Task: estimate the r2SCAN result for a Σ11(113) GB in Rh with interstitial C at site 1.
Answer: GB segregation energy E_seg per defect -0.0937 eV, grain boundary energy 0.376 J/m2, GB excess volume 0.526 Å and RA 0.4242 fΩ m²